compound & symmetry & system & measured & method & remark & result \\
\hline
LaPtGe(110) surface & I4$_{1}$md & 6.0-Å-thick slab & - & DFT-PBE & - & electron work function 3.44 eV \\
TiNbC$_{2}$ & R$\bar{3}$m & Ta$_{Ti}$ defect, 1 of 7 replaced & - & DFT-PBEsol & - & DOS within ~0.4 eV of E$_{F}$ 0.320 states/eV per atom \\
MgCo$_{2}$S$_{4}$ & Fd$\bar{3}$m & As$_{S}$ defect, 1 of 16 replaced & - & DFT-PBEsol & - & cell length a 9.697 Å; avg. dopant–NN distance (4 neighbors) 2.387 Å; volume change per atom 0.987 % \\
Ca$_{2}$SrMgSi$_{2}$ & P2$_{1}$/c & La$_{Ca}$ defect (8-fold site), 1 of 8 replaced & - & PBEsol0 & - & computed occupied-unoccupied gap 0.000 eV \\
Ca$_{2}$CuO$_{2}$Cl$_{2}$(100) surface & I4/mmm & 3.8-Å-thick slab & - & DFT-PBEsol & - & average nearest-neighbor distance ⟨d$_{NN}$⟩ 2.252 Å; geometric slab thickness excluding atomic radii 3.674 Å; shortest interatomic distance 1.910 Å \\
TiBr3 & R-3 & sheet, 1 layer & - & PBE+D3(BJ) & - & electron work function 4.96 eV \\
hexagonal Laves phase ScOs$_{2}$ & - & Mg$_{Sc}$ defect, 1 of 12 replaced & - & DFT-r2SCAN & - & DOS within ~0.4 eV of E$_{F}$ 0.837 states/eV per atom \\
ordered Si$_{0.5}$Ge$_{0.5}$(11$\bar{2}$0) surface & P3m1 & H-passivated thin film, t = 6.0 Å & - & DFT (LDA) & - & surface energy γ relative to the bulk crystal and gas-phase H$_{2}$ 0.178 J/m2 \\
α-cristobalite SiO$_{2}$(001) surface & P4$_{1}$2$_{1}$2 & 5.3-Å-thick slab & SiO2 (amorphous): electron affinity 0.9 eV (300 K, approximate) & DFT-PBEsol & - & electron affinity χ 4.45 eV \\
ε-GaTe & - & ultrathin sheet, 2 monolayers & - & PBEsol+D3 & doubtful & electron affinity χ 3.81 eV \\
InP$_{3}$ & R$\bar{3}$m & As$_{P}$ defect, x_As = 16.7% & - & r2SCAN+rVV10 & doubtful & DOS within ~0.4 eV of E$_{F}$ 0.115 states/eV per atom \\
LuCoTeSe & P3m1 & - & - & revPBE & - & DOS within ~0.2 eV of E$_{F}$ 0.718 states/eV per atom; mean Fermi speed 3.266 10⁵ m/s \\
NaAgCl$_{2}$ & P3m1 & - & - & DFT-PBEsol & - & computed maximum gap around the Fermi energy 1.864 eV; computed occupied-unoccupied gap 1.864 eV \\
β-CsCrCl$_{3}$ & - & - & CsCrCl3 (phase not stated): ordered moment 3.2 μB (for Cr, neutron diffraction) & DFT-PBEsol & not the ground state & maximum local spin moment 3.319 μB \\
ordered Mg$_{0.75}$Zn$_{0.25}$Sn$_{0.5}$Si$_{0.5}$N$_{2}$ & C2 & - & - & PET-MAD-S 1.6 (machine-learned potential) & - & formation enthalpy -0.82 eV per atom \\
TiTaAlC & P6$_{3}$mc & - & - & DFT-r2SCAN & - & formation enthalpy -0.77 eV per atom \\